Calculated properties

DD-PBE0 on HSE06 geometries run on wurtzite gallium mononitride, Ge substituting for N (Ge(N)), charge +2, spin 3/2, about C3v symmetry, nucleus: Ga with 4 N at 1.92 to 1.96 Å, 5.0 Å from the atom with the most spin, mean of 6 alike (remark: the isotropic part lacks core polarization) finished: gallium-69 contact hyperfine constant = 3.64 MHz, Ga-69 dipolar hyperfine constant A_dip (A∥ = A_iso + 2A_dip) = 1.40 MHz